Calculated properties

DFT-r2SCAN gives an O atom (bonded to 2 In, 1 Ga and 1 Zn; 3.92 Å from the defect) at interstitial H (charge +1; as a hydroxyl; nearest metals Zn at 2.4 Å, Zn at 2.5 Å, Ga at 2.6 Å, In at 2.8 Å and Zn at 2.8 Å) in amorphous InGaZnO4 (cooled at 270 K/ps) (remark: such values missed their lab check; a learned potential made the glass; includes a lasting rearrangement of the glass) a C_Q (e²qQ/h) of ¹⁷O of 3.08 MHz and an asymmetry parameter η of the electric field gradient tensor of 0.46.